First-principles data

MoSi2-type Cr2Al, Hf on the Cr site (Hf(Cr)), on 1 of 18 sublattice sites
functional: HSE06 hybrid DFT
near-Fermi-level density of states (DOS, window half-width ≈ 0.4 eV): 0.458 states/eV per atom

Mg7Au (Fm-3m)
functional: HSE06 hybrid DFT
remark: doubtful
near-Fermi-level density of states (DOS, window half-width ≈ 0.4 eV): 0.442 states/eV per atom

AgAl4 (I4/mmm)
functional: r2SCAN meta-GGA
remark: doubtful
near-Fermi-level density of states (DOS, window half-width ≈ 0.4 eV): 0.318 states/eV per atom

Sc6SnGeN (F-43m)
functional: WC
near-Fermi-level density of states (DOS, window half-width ≈ 0.4 eV): 1.061 states/eV per atom

CaY2In9 (P4/mmm), Ag substituting for In (site 1 of 4), 1 in 18
functional: HISS
near-Fermi-level density of states (DOS, window half-width ≈ 0.4 eV): 0.344 states/eV per atom

Ta2Nb2V3C7 (R-3m), Si on the C site (Si(C)) (next to 6 V), Si doping level: 4.76%
functional: mBEEF
near-Fermi-level density of states (DOS, window half-width ≈ 0.4 eV): 0.477 states/eV per atom

A15 V3Al, Nb on the Al site (Nb(Al)), on 1 of 8 sublattice sites
functional: r2SCAN+D3(BJ)-ATM
near-Fermi-level density of states (DOS, window half-width ≈ 0.4 eV): 1.278 states/eV per atom

Ba2GaAl4Si3 (P-4m2), neutral Ga on the Al site (Ga(Al)) (site 2 of 3), 30 atoms per supercell
functional: DFT (PBEsol)
near-Fermi-level density of states (DOS, window half-width ≈ 0.4 eV): 0.363 states/eV per atom